Computed values

mBEEF predicts that Zr₃Ti₃Ge₂P in P6̄2m has a heat of formation of -0.97 eV/atom.
HSE predicts that ordered Cd₀.₂Hg₀.₈S (010) in Cm (6.2 Å thin film) has an EA of 4.29 eV.
GGA-PBEsol predicts that Al substituting for Sn in HgSnBi₂ in Fm3̄m (sublattice concentration 1/8) (remark: doubtful) has a substitutional energy of 0.18 eV.
GGA-PBEsol gives CaMg2Tl4Al2 in C2/m a volume per atom of 24.1 Å³ per atom.
r²SCAN+SOC gives Ca₂LaAg₂Ge₂ (112̄0) in R3̄m (11.4 Å thin film) an electron work function of 3.23 eV.
PET-OMat-S (machine-learned potential) predicts that the neutral Au vacancy (site 2 of 3) in Sr₂Au₄CuSi₃ in P4̄m2 (30-atom cell, chemical potentials of the pure elements) has a defect formation energy of 1.15 eV.
GGA-PBEsol gives MoNi₈ (100) in I4/mmm (7.4 Å thin film) a surface energy σ of 2.73 J m⁻².
HSE predicts that neutral antisite Se on the Co sublattice in a sheet of CoPtSe₄ (36-atom cell, chemical potentials of the pure elements) (remark: doubtful: it includes the strain energy of another functional's geometry) has a defect formation energy of 1.17 eV.
optB88-vdW gives TiSe₂ (001) in Fd3̄m (7.5 Å thin film) an electron work function of 5.64 eV.
EAM (force field) gives TaW₅Pt₂ in P4̄m2 a GH of 116.8 GPa, a Young's modulus (Voigt–Reuss–Hill average) of 306.2 GPa, a maximum zone-centre phonon frequency ω_max of the modelled cell of 273.1 cm-1, a mixing energy relative to W₃Pt and Ta₃Pt in the Pm3̄n structure of -9.798 meV/atom, a polycrystalline Poisson's ratio ν (Hill average) of 0.311 and a longitudinal sound velocity vl (polycrystalline) of 4.805 km s⁻¹.
HSE predicts that Cd₆Zn₂SSe₇ in P3m1 has an a-axis length of 4.236 Å and a unit-cell parameter c of 27.87 Å.
PBEsol+SOC predicts that Co substituting for Rh (6-fold site) in Yb4Rh7Sb6 in Im-3m (1 in 14) (remark: 4f moments left out) has an electronic density of states near the Fermi level (within about 0.4 eV) of 0.419 states/eV per atom, a maximum atom-resolved spin moment of 1.043 μ_B and a maximum absolute m_orb over all atomic sites of 0.102 μ_B.
optB88-vdW predicts that BiFeAl₂O₆ in R3 (remark: not the ground state) has a maximum atom-resolved spin moment of 4.005 μ_B.
r²SCAN predicts that NbMo₃Co₄Si₄ in Pm has a density of 8.027 g cm⁻³, an average nearest-neighbor distance ⟨dNN⟩ of 2.347 Å, an a-axis length of 6.081 Å, a unit cell dimension b of 3.583 Å, a unit-cell parameter c of 6.920 Å and a lattice angle β of the conventional cell of 90.37 degrees.
HSE predicts that VPt₄Pd₂ (100) in C2/m (8.6 Å thin film) has a calculated band gap of 0.00 eV.
r²SCAN gives Sb substituting for Ge in WGe2 in I4/mmm (1 in 18) an electronic density of states near the Fermi level (within about 0.4 eV) of 0.231 states/eV per atom.